Simulation summary

SrCaPt6Ga4 in P6/mmm by DFT-PBEsol -> elastic Debye temperature θD 309.2 K
NbRhPt3 in Cmcm by DFT-PBEsol -> elastic Debye temperature θD 354.2 K